Calculated properties

formula & space group & method & result \\
\hline
YFeSi2 & P21/m & r²SCAN & mean Bader basin volume V$_{Bader}$ of Y 14.9 Å3; mean Bader basin volume V$_{Bader}$ of Fe 14.2 Å3; mean Bader basin volume V$_{Bader}$ of Si 17.9 Å3 \\
Pb$_2$ReF$_8$ & P$\bar{1}$ & r2SCAN+rVV10 shifted to the HSE06 gap & refractive index at 589 nm in a direction 13° from the b axis 1.78; n(589 nm) at 46° from the a axis 1.80; n at 589 nm along the indicatrix axis 27° from the crystallographic c axis 1.81 \\
strontium silver uranium sulfide (Sr2Ag2US6) & C2/m & r2SCAN+rVV10 & V$_{zz}$ at the Ag nucleus -10.2 ×10²¹ V/m²; electric field gradient asymmetry η at the silver nucleus 0.64; V$_{zz}$ at the Sr nucleus 3.39 ×10²¹ V/m²; electric field gradient asymmetry η at the strontium nucleus 0.52; Sr quadrupolar coupling magnitude 25.0 MHz; highest zero-field quadrupole resonance frequency of the Sr nuclei 4.08 MHz \\
MgMn8Si10O30 & P1 & HSE & maximum magnitude of the atomic-sphere moment μ(Mn) 4.28 μ_B \\
Ti$_2$VNi$_9$ & P4/mmm & r²SCAN & net magnetization 0.10 μ_B/atom \\
Rb4B9Se9 & P-1 & r²SCAN & Rb 4p electron count per atom (filled states) 6.0; centre of gravity of the occupied Rb 4p states with respect to the top of the valence band -10.79 eV; B 2p electron count per atom (filled states) 2.4; Se 4p electron count per atom (filled states) 4.5; centre of gravity of the occupied Se 4p states with respect to the top of the valence band -2.21 eV \\
Sr2MgZn3Al4 & P-4m2 & r²SCAN & incompressibility 54 GPa \\
Sc$_2$AlGe$_2$ & Immm & r²SCAN & Al quadrupolar coupling magnitude 6.47 MHz; highest zero-field quadrupole resonance frequency of the Al nuclei 1.75 MHz; V$_{zz}$ at the Ge nucleus 10.0 ×10²¹ V/m²; electric field gradient asymmetry η at the germanium nucleus 0.60; Ge quadrupolar coupling magnitude 47.6 MHz; highest zero-field quadrupole resonance frequency of the Ge nuclei 7.69 MHz \\